DFT results

InGaZnO4 (P2/m), Zn on In's site, Ga and Zn ordered in rows, charge +1, spin 1, on the In site with 6 O at a mean 2.19 Å, about Cs symmetry, nucleus: In with 6 O at 2.16 to 2.23 Å, 3.86 Å from the atom with the most spin, mean of 2 alike; DFT-HSE06; ¹¹⁵In nuclear quadrupole coupling constant 149 MHz; η 0.25; ∫(ρ↑ − ρ↓) dV over the atom's Voronoi cell -0.002 electrons; spin-up minus spin-down s occupation in the atom's PAW sphere -0.002 electrons; local p-channel spin population (PAW-sphere projection) -0.002 electrons; d-projected spin magnetization within the atom's PAW sphere 0.001 electrons
cubic diindium trioxide, C–vacancy complex (C_{O}–V_{O}), charge +1, spin 1/2, about C1 symmetry, nucleus: In with 5 O at 2.18 to 2.26 Å and 1 C at 2.21 Å, 2.21 Å from the atom with the most spin; DD-PBE0 on HSE06 geometries (remark: this charge is never the stable one); ¹¹⁵In nuclear quadrupole coupling constant -207 MHz; ∫(ρ↑ − ρ↓) dV over the atom's Voronoi cell 0.006 electrons